Computed values

We ran HSE06 on P substituting for Ni in NiTa2O6 (P42/mnm) (1 in 4) (remark: doubtful: it includes the strain energy of another functional's geometry) and found that its substitution energy is 3.2 eV.
When a neutral Se vacancy in ZrNbSe2Te2 (P2/m) (24-atom cell, from the pure elements) is calculated with HSE06+D3(BJ) (remark: doubtful: it includes the strain energy of another functional's geometry), the defect formation energy is 2.4 eV.